gadolinium molybdenum oxide (Gd₂MoO₅) (C2/m, no. 12) by r²SCAN (remark: the magnetic order is undecided) => largest atomic moment 6.87 μB, magnetisation 0.70 T, size of the spin polarisation at Fermi level 62 %, lead of parallel spins over the best other order -6 meV per magnetic atom
Y2TiN2 (P21/m) by r²SCAN => energy of formation -1.5 eV/atom
K₃Si₃N₅ (P1̄, no. 2) by HSE06 => calculated band gap 3.7 eV
manganese iron fluoride (Mn₃Fe₄F₁₈) (I4̄3m, no. 217) by r2SCAN+U+rVV10 => bulk modulus 113 GPa
intermetallic ScRu₃Au (Pmma, no. 51) by r²SCAN => calculated band gap 0.0 eV
BaSbTe3 (P21/m) by r²SCAN => energy of formation -0.9 eV/atom
CrVF8 (P21/c) by r2SCAN+U+rVV10 => volume 13 Å³/atom
copper oxide (CuO) (C2/c, no. 15) by r2SCANh => largest atomic moment 0.68 μB, magnetisation 0.00 T, lead of parallel spins over the best other order -58 meV per magnetic atom; vs lab value: CuO (monoclinic, C2/c): ordered moment 0.6 μB (for Cu)
MnPd5As (P4/mmm) by r²SCAN => shear modulus 62 GPa, Young's modulus 164 GPa
tetragonal Mn₂B, (211) slab by r²SCAN => surface energy 2.6 J/m2
NaAgSiF₆ (Immm, no. 71) by r²SCAN => calculated least direct gap 3.50 eV
Cd₂AlAsS₂ (R3m, no. 160) by r2SCAN+rVV10 => volume 24 Å³/atom
ZrO2 (P21/m) by r2SCAN+rVV10 => net moment 0.0 μB/atom
CuAl3O6 (Pc) by r²SCAN => largest atomic moment 0.96 μB, magnetisation 0.00 T, lead of parallel spins over the best other order -30 meV per magnetic atom
LiB₂O₂N (I4̄m2, no. 119) by r²SCAN => volume 7 Å³/atom
Mn3InGaAs4 (P3m1) by r2SCAN+rVV10 (remark: the magnetic order is undecided) => net moment 1.2 μB/atom